Simulation summary

Q: What does AM05 give for cubic WO₃?
A: The Voigt–Reuss–Hill shear modulus is 130.9 GPa, the aggregate Young's modulus Y (VRH) is 333.6 GPa, the single-crystal elastic constant C11 is 644.3 GPa, the single-crystal elastic constant C12 is 46.22 GPa and the single-crystal elastic constant C44 is 69.66 GPa.

Task: estimate the hybrid DFT (HSE06) result for a sheet of MoTe2 (+0.5% biaxial strain in its plane).
Answer: E_vac − E_CBM 3.55 eV